First-principles data

Compound & System & Theory & Remark & Result \\
\hline
γ-InSe (R3m) with As on 6.25% of the Se sites (1.1×10²¹ cm⁻³) & bulk layered crystal, periodic array of neutral dopants, site beside 3 In (in its layer's lower half, along z), at the undoped r2SCAN+rVV10 lattice, site symmetry 3m, no spin-orbit coupling & TASK on r2SCAN+rVV10 geometries & not checked against measurements; another form is close in energy, and other methods may prefer it & hole–dopant coupling strength (RMS matrix element × cell volume, Δk = 0.37 Å⁻¹, 0.61 eV from the VBM) 230 eV Å³ \\
F-43m GaP host with carbon incorporated at 3.12% of the phosphorus lattice positions (7.7×10²⁰ cm⁻³) & periodic dopants in charge state q = 0, undoped lattice parameters from r2SCAN, w/o SOC & TASK on r2SCAN geometries & not checked against measurements & hole–dopant coupling strength (RMS matrix element × cell volume, Δk = 0.58 Å⁻¹, 0.27 eV from the VBM) 31 eV Å³ \\
crystalline GaP (F-43m) containing 6.25 C_P impurities per hundred P sites (1.5×10²¹ cm⁻³) & periodic dopants in charge state q = 0, undoped lattice parameters from r2SCAN, w/o SOC & LAK on r2SCAN geometries & not checked against measurements & hole–dopant coupling strength (RMS matrix element × cell volume, Δk = 0.81 Å⁻¹, 0.29 eV from the VBM) 5 eV Å³ \\
F-43m BP host with germanium incorporated at 1.56% of the phosphorus lattice positions (6.7×10²⁰ cm⁻³) & periodic dopants in charge state q = 0, undoped lattice parameters from r2SCAN, w/o SOC & HSE06 on r2SCAN geometries & not checked against measurements & hole–dopant coupling strength (RMS matrix element × cell volume, Δk = 0.60 Å⁻¹, 0.33 eV from the VBM) 37 eV Å³ \\
SiGe (F-43m) with Be on 6.25% of the Ge sites (1.5×10²¹ cm⁻³) & ordered alloy, periodic array of neutral dopants, at the undoped r2SCAN lattice, no spin-orbit coupling & LAK on r2SCAN geometries & not checked against measurements & hole–dopant coupling strength (RMS matrix element × cell volume, Δk = 0.80 Å⁻¹, 0.36 eV from the VBM) 110 eV Å³ \\
GaSb (F-43m) with Be on 6.25% of the Ga sites (1.1×10²¹ cm⁻³) & periodic array of neutral dopants, at the undoped r2SCAN+rVV10 lattice, no spin-orbit coupling & TASK on r2SCAN geometries & not checked against measurements & hole–dopant coupling strength (RMS matrix element × cell volume, Δk = 0.73 Å⁻¹, 0.32 eV from the VBM) 21 eV Å³ \\
F-43m AlP host with cadmium incorporated at 3.12% of the aluminum lattice positions (7.6×10²⁰ cm⁻³) & periodic dopants in charge state q = 0, undoped lattice parameters from r2SCAN, w/o SOC & TASK on r2SCAN geometries & not checked against measurements & hole–dopant coupling strength (RMS matrix element × cell volume, Δk = 0.57 Å⁻¹, 0.15 eV from the VBM) 100 eV Å³ \\